DFT results

When MgCoNi3O8 [R-3m] (+1.5% biaxial strain in the (11-20) plane) is calculated with DFT (r2SCAN), the lattice strain Δd/d_0 of the (11-20) planes is -0.681 %. When hexagonal palladium silicide (ε_biax = -1% in the (11-20) plane) is calculated with DFT (r2SCAN), the lattice strain Δd/d_0 of the (11-20) planes is 1.471 %. We ran DFT (PBEsol) on A-type cerium sesquioxide (ε_biax = -4.5% in the (11-20) plane) and found that its lattice strain Δd/d_0 of the (11-20) planes is 4.687 %. When Ag4Sn3Se8 [R-3m] (-2.4% biaxial strain in the (11-20) plane) is calculated with DFT (r2SCAN), the lattice strain Δd/d_0 of the (11-20) planes is 2.635 %. When AlAs2In [No. 156] (ε_biax = -1% in the (11-20) plane) is calculated with hybrid DFT (HSE06), the lattice strain Δd/d_0 of the (11-20) planes is 0.706 %. When Ge2SeSnTe2 [No. 164] (ε_biax = +1% in the (11-20) plane) is calculated with DFT (r2SCAN), the lattice strain Δd/d_0 of the (11-20) planes is -0.583 %. We ran hybrid DFT (HSE06) on AgF6Na2Tl [No. 146] (ε_biax = -1% in the (11-20) plane) and found that its lattice strain Δd/d_0 of the (11-20) planes is 1.043 %. We ran DFT (r2SCAN) on Ti3GeN2 [P63/mmc] (-0.75% biaxial strain in the (11-20) plane) and found that its lattice strain Δd/d_0 of the (11-20) planes is 0.557 %.